First-principles data

Calculations on ZnMg2Se2S in Cmc2_1 with Boltzmann equation in r²SCAN yield a relative coherence contribution to the lattice thermal conductivity at room temperature (BTE, r2SCAN) of 1.28 %, a lattice thermal conductivity anisotropy ratio κ_max/κ_min at room temperature (BTE, r2SCAN) of 1.14, a lattice contribution to the thermal conductivity along the least conducting axis at room temperature, calculated by solving the BTE with the r²SCAN functional of 9.83 W/(m·K), a ⟨Γ/ω⟩ (phonon BTE, r2SCAN, 300 K) of 1.10 %, a direction-averaged lattice contribution to the thermal conductivity at room temperature from Boltzmann transport theory at the r2SCAN level of 10.60 W/(m·K) and a direction-averaged κL (r2SCAN, 300 K, 20 nm grains) of 2.55 W/(m·K).